In2AlP2As (Cm), -2% uniaxial strain along [010] | PBEsol (remark: without LO-TO splitting) | highest Γ-point phonon frequency: 417 cm-1
NaScF4 (P-6) | r2SCAN (remark: doubtful) | directionally averaged hole effective mass (harmonic mean): 5.748 mₑ